isolated neutral V–As atom pair, lowest-energy state found, zero impact parameter, as a function of c.m. collision energy by scalar-relativistic PBE0 (remark: not checked against measurements) → distance of closest approach r0 at E = 1 eV 1.753 angstrom, distance of closest approach r0 at E = 3 eV 1.669 angstrom, distance of closest approach r0 at E = 10 eV 1.498 angstrom, distance of closest approach r0 at E = 30 eV 1.273 angstrom, distance of closest approach r0 at E = 100 eV 1.014 angstrom, distance of closest approach r0 at E = 300 eV 0.772 angstrom
isolated neutral N–O atom pair, lowest-energy state found, zero impact parameter, as a function of c.m. collision energy by scalar-relativistic ωB97M-V (remark: not checked against measurements) → distance of closest approach r0 at E = 1 eV 0.877 angstrom, distance of closest approach r0 at E = 3 eV 0.854 angstrom, distance of closest approach r0 at E = 10 eV 0.795 angstrom, distance of closest approach r0 at E = 30 eV 0.696 angstrom, distance of closest approach r0 at E = 100 eV 0.551 angstrom, distance of closest approach r0 at E = 300 eV 0.4018 angstrom
isolated neutral Fe–Bi atom pair, lowest-energy state found, zero impact parameter, as a function of c.m. collision energy by scalar-relativistic MP2 (remark: not checked against measurements; lacks spin-orbit coupling, which matters here) → distance of closest approach r0 at E = 1 eV 2.012 angstrom, distance of closest approach r0 at E = 3 eV 1.889 angstrom, distance of closest approach r0 at E = 10 eV 1.682 angstrom, distance of closest approach r0 at E = 100 eV 1.155 angstrom, distance of closest approach r0 at E = 300 eV 0.904 angstrom
isolated neutral V–Ta atom pair, lowest-energy state found, zero impact parameter, as a function of c.m. collision energy by scalar-relativistic MP2 (remark: not checked against measurements; lacks spin-orbit coupling, which matters here; far from CCSD(T), as second order isn't enough) → distance of closest approach r0 at E = 10 eV 1.351 angstrom, distance of closest approach r0 at E = 30 eV 1.224 angstrom
isolated neutral Ba–Pt atom pair, lowest-energy state found, zero impact parameter, as a function of c.m. collision energy by scalar-relativistic CCSD(T) (remark: not checked against measurements; less sure, as one determinant describes the pair poorly) → distance of closest approach r0 at E = 1000 eV 0.776 angstrom
isolated neutral Si–Re atom pair, lowest-energy state found, zero impact parameter, as a function of c.m. collision energy by scalar-relativistic LDA (remark: not checked against measurements; lacks spin-orbit coupling, which matters here) → distance of closest approach r0 at E = 1 eV 1.659 angstrom, distance of closest approach r0 at E = 3 eV 1.605 angstrom, distance of closest approach r0 at E = 10 eV 1.474 angstrom, distance of closest approach r0 at E = 30 eV 1.282 angstrom, distance of closest approach r0 at E = 100 eV 1.026 angstrom
isolated neutral Sc–Tl atom pair, lowest-energy state found, zero impact parameter, as a function of c.m. collision energy by scalar-relativistic r2SCAN (remark: not checked against measurements) → distance of closest approach r0 at E = 300 eV 0.885 angstrom, distance of closest approach r0 at E = 1000 eV 0.646 angstrom, distance of closest approach r0 at E = 3000 eV 0.4569 angstrom
isolated neutral B–Cs atom pair, lowest-energy state found, zero impact parameter, as a function of c.m. collision energy by scalar-relativistic r2SCAN (remark: not checked against measurements; the basis may hold a barely bound electron too tightly) → distance of closest approach r0 at E = 1000 eV 0.4155 angstrom
isolated neutral Re–Bi atom pair, lowest-energy state found, zero impact parameter, as a function of c.m. collision energy by scalar-relativistic r2SCAN (remark: not checked against measurements) → distance of closest approach r0 at E = 300 eV 1.046 angstrom, distance of closest approach r0 at E = 1000 eV 0.793 angstrom, distance of closest approach r0 at E = 3000 eV 0.596 angstrom
isolated neutral Al–Co atom pair, lowest-energy state found, zero impact parameter, as a function of c.m. collision energy by scalar-relativistic CCSD(T) (remark: not checked against measurements) → distance of closest approach r0 at E = 3 eV 1.571 angstrom, distance of closest approach r0 at E = 10 eV 1.361 angstrom, distance of closest approach r0 at E = 100 eV 0.876 angstrom, distance of closest approach r0 at E = 300 eV 0.660 angstrom, distance of closest approach r0 at E = 1000 eV 0.4422 angstrom, distance of closest approach r0 at E = 3000 eV 0.2927 angstrom
an isolated pair of neutral Cr and Au atoms, lowest electronic state found, head-on collision, by centre-of-mass energy by scalar-relativistic r2SCAN (remark: not checked against measurements) → distance of closest approach r0 at E = 1 eV 1.870 angstrom, distance of closest approach r0 at E = 3 eV 1.775 angstrom, distance of closest approach r0 at E = 10 eV 1.592 angstrom, distance of closest approach r0 at E = 30 eV 1.370 angstrom, distance of closest approach r0 at E = 100 eV 1.097 angstrom, distance of closest approach r0 at E = 300 eV 0.867 angstrom
isolated neutral Ga–Cd atom pair, lowest-energy state found, zero impact parameter, as a function of c.m. collision energy by scalar-relativistic Hartree-Fock (remark: not checked against measurements) → distance of closest approach r0 at E = 1 eV 2.323 angstrom, distance of closest approach r0 at E = 3 eV 2.021 angstrom, distance of closest approach r0 at E = 10 eV 1.679 angstrom, distance of closest approach r0 at E = 30 eV 1.394 angstrom, distance of closest approach r0 at E = 100 eV 1.119 angstrom, distance of closest approach r0 at E = 300 eV 0.879 angstrom
isolated neutral Ag–Bi atom pair, lowest-energy state found, zero impact parameter, as a function of c.m. collision energy by scalar-relativistic Hartree-Fock (remark: not checked against measurements) → distance of closest approach r0 at E = 300 eV 1.030 angstrom, distance of closest approach r0 at E = 1000 eV 0.770 angstrom, distance of closest approach r0 at E = 3000 eV 0.565 angstrom
an isolated pair of neutral Ag and Sb atoms, lowest electronic state found, head-on collision, by centre-of-mass energy by scalar-relativistic PBE0 (remark: not checked against measurements) → distance of closest approach r0 at E = 1000 eV 0.719 angstrom, distance of closest approach r0 at E = 3000 eV 0.520 angstrom
isolated neutral Rb–Tc atom pair, lowest-energy state found, zero impact parameter, as a function of c.m. collision energy by scalar-relativistic ωB97M-V (remark: not checked against measurements) → distance of closest approach r0 at E = 1000 eV 0.650 angstrom, distance of closest approach r0 at E = 3000 eV 0.4649 angstrom
isolated neutral Cr–Pd atom pair, lowest-energy state found, zero impact parameter, as a function of c.m. collision energy by scalar-relativistic PBE0 (remark: not checked against measurements) → distance of closest approach r0 at E = 1000 eV 0.600 angstrom, distance of closest approach r0 at E = 3000 eV 0.4184 angstrom
isolated neutral Ni–Kr atom pair, lowest-energy state found, zero impact parameter, as a function of c.m. collision energy by scalar-relativistic CCSD(T) (remark: not checked against measurements) → distance of closest approach r0 at E = 3 eV 1.759 angstrom, distance of closest approach r0 at E = 10 eV 1.503 angstrom, distance of closest approach r0 at E = 30 eV 1.268 angstrom, distance of closest approach r0 at E = 100 eV 1.009 angstrom, distance of closest approach r0 at E = 300 eV 0.799 angstrom, distance of closest approach r0 at E = 1000 eV 0.582 angstrom
isolated neutral Sb–Pb atom pair, lowest-energy state found, zero impact parameter, as a function of c.m. collision energy by scalar-relativistic CCSD(T) (remark: not checked against measurements; lacks spin-orbit coupling, which matters here) → distance of closest approach r0 at E = 1 eV 2.107 angstrom, distance of closest approach r0 at E = 3 eV 2.005 angstrom, distance of closest approach r0 at E = 10 eV 1.812 angstrom, distance of closest approach r0 at E = 30 eV 1.577 angstrom, distance of closest approach r0 at E = 100 eV 1.295 angstrom
an isolated pair of neutral Zn and Ir atoms, lowest electronic state found, head-on collision, by centre-of-mass energy by scalar-relativistic Hartree-Fock (remark: not checked against measurements; lacks spin-orbit coupling, which matters here) → distance of closest approach r0 at E = 1 eV 2.105 angstrom, distance of closest approach r0 at E = 3 eV 1.921 angstrom, distance of closest approach r0 at E = 10 eV 1.664 angstrom, distance of closest approach r0 at E = 30 eV 1.403 angstrom, distance of closest approach r0 at E = 100 eV 1.118 angstrom
isolated neutral Li–Hf atom pair, lowest-energy state found, zero impact parameter, as a function of c.m. collision energy by scalar-relativistic r2SCAN (remark: not checked against measurements) → distance of closest approach r0 at E = 300 eV 0.529 angstrom, distance of closest approach r0 at E = 1000 eV 0.3453 angstrom, distance of closest approach r0 at E = 3000 eV 0.2175 angstrom
isolated neutral Ru–Au atom pair, lowest-energy state found, zero impact parameter, as a function of c.m. collision energy by scalar-relativistic CCSD(T) (remark: not checked against measurements) → distance of closest approach r0 at E = 1 eV 1.992 angstrom, distance of closest approach r0 at E = 3 eV 1.897 angstrom, distance of closest approach r0 at E = 10 eV 1.709 angstrom, distance of closest approach r0 at E = 30 eV 1.478 angstrom, distance of closest approach r0 at E = 100 eV 1.209 angstrom
an isolated pair of neutral Te and Ta atoms, lowest electronic state found, head-on collision, by centre-of-mass energy by scalar-relativistic Hartree-Fock (remark: not checked against measurements) → distance of closest approach r0 at E = 300 eV 1.000 angstrom, distance of closest approach r0 at E = 1000 eV 0.745 angstrom, distance of closest approach r0 at E = 3000 eV 0.549 angstrom
isolated neutral Na–Mo atom pair, lowest-energy state found, zero impact parameter, as a function of c.m. collision energy by scalar-relativistic r2SCAN (remark: not checked against measurements) → distance of closest approach r0 at E = 1 eV 2.162 angstrom, distance of closest approach r0 at E = 3 eV 1.901 angstrom, distance of closest approach r0 at E = 10 eV 1.567 angstrom, distance of closest approach r0 at E = 30 eV 1.267 angstrom, distance of closest approach r0 at E = 100 eV 0.958 angstrom, distance of closest approach r0 at E = 300 eV 0.700 angstrom
isolated neutral O–Zr atom pair, lowest-energy state found, zero impact parameter, as a function of c.m. collision energy by scalar-relativistic LDA (remark: not checked against measurements) → distance of closest approach r0 at E = 1 eV 1.250 angstrom, distance of closest approach r0 at E = 3 eV 1.222 angstrom, distance of closest approach r0 at E = 10 eV 1.146 angstrom, distance of closest approach r0 at E = 30 eV 1.017 angstrom, distance of closest approach r0 at E = 100 eV 0.829 angstrom, distance of closest approach r0 at E = 300 eV 0.641 angstrom